First-principles data

dicalcium stannate (#55)
functional: a photodiode's simulation (drift-diffusion, with HSE06's gap and AMSET on r2SCAN's bands)
photodiode bandwidth: 1.31 GHz
bandwidth-efficiency product: 0.81 GHz
saturation current density: 625.7 A/cm²
quantum efficiency at 266 nm: 62 %

ZnNa₂GeO₄ (#7)
functional: a photodiode's simulation (drift-diffusion, with HSE06's gap and AMSET on r2SCAN's bands)
photodiode bandwidth: 4.97 GHz
bandwidth-efficiency product: 4.97 GHz
saturation current density: 243.9 A/cm²
quantum efficiency at 193 nm: 100 %

BaNaTeF (#129), wavelength: 230, thickness: 2000, diameter: 50, bias: 3, gap: HSE06, bands: semilocal
functional: a photodiode's simulation (drift-diffusion, with HSE06's gap and AMSET on r2SCAN's bands)
photodiode bandwidth: 0.40 GHz
quantum efficiency at 230 nm: 100 %
bandwidth-efficiency product: 0.40 GHz
saturation current density: 22.7 A/cm²

HfCa₂O₄ (#61), wavelength: 193, thickness: 2000, diameter: 50, bias: 3, gap: HSE06, bands: semilocal, electron mobility: 50
functional: a photodiode's simulation (drift-diffusion from r2SCAN and HSE06, with an input set by hand)
remark: with an input set by hand
photodiode bandwidth: 3.53 GHz
quantum efficiency at 193 nm: 100 %
bandwidth-efficiency product: 3.53 GHz
saturation current density: 656.3 A/cm²

CaSr₄O₅ (#87), wavelength: 193, thickness: 2000, diameter: 50, bias: 3, gap: HSE06, bands: semilocal
functional: a photodiode's simulation (drift-diffusion, with HSE06's gap and AMSET on r2SCAN's bands)
photodiode bandwidth: 2.79 GHz
quantum efficiency at 193 nm: 100 %
bandwidth-efficiency product: 2.79 GHz
saturation current density: 352.2 A/cm²

As₂S₂O₉ (#14)
functional: a photodiode's simulation (drift-diffusion, with HSE06's gap and AMSET on r2SCAN's bands)
remark: for evenly absorbed light, since the calculation absorbs none
photodiode bandwidth: 0.11 GHz
saturation current density: 23.6 A/cm²

CdCuAgSiS₄ (#82)
functional: a photodiode's simulation (drift-diffusion, with HSE06's gap and carriers and r2SCAN's spectrum)
remark: for evenly absorbed light, since the calculation absorbs none
photodiode bandwidth: 6.63 GHz
saturation current density: 2232.4 A/cm²

chalcopyrite zinc silicon diarsenide (#122)
functional: a photodiode's simulation (drift-diffusion, with HSE06's gap and carriers and r2SCAN+rVV10's spectrum)
remark: for evenly absorbed light, since the calculation absorbs none
photodiode bandwidth: 21.73 GHz
saturation current density: 3815.6 A/cm²

MgBi₂Se₄ (#166)
functional: a photodiode's simulation (drift-diffusion, with HSE06's gap and carriers and r2SCAN+rVV10's spectrum)
photodiode bandwidth: 7.65 GHz
bandwidth-efficiency product: 7.64 GHz
saturation current density: 1472.7 A/cm²
quantum efficiency at 850 nm: 100 %

PdTeI₂ (#2), wavelength: 850, thickness: 800, diameter: 10, bias: 2.8, gap: HSE06, bands: hse06, hole mobility: 4.9
functional: a photodiode's simulation (drift-diffusion from r2SCAN+rVV10 and HSE06, with an input set by hand)
remark: with an input set by hand
photodiode bandwidth: 7.80 GHz
quantum efficiency at 850 nm: 100 %
bandwidth-efficiency product: 7.80 GHz
saturation current density: 2857.4 A/cm²